Computed values

compound, case, method, remark, potential energy V (zero for the slab at rest with the projectile far away) [eV]
slab of Si0.5Ge0.5(100)-(2×1) with one Cl at each end of every surface dimer, "one impact of a neutral 15 eV Ar atom, incidence normal to the surface, impact site 0.1 Å from the uppermost Si atom, passing 0.64 Å from Cl sitting 1.9 Å above the top and 0.10 Å from Si sitting at the top, target at 0 K, taken at the strongest force on the projectile", RPBE on r2SCAN geometries, "not checked against measurements; one trajectory, not a mean", 7.40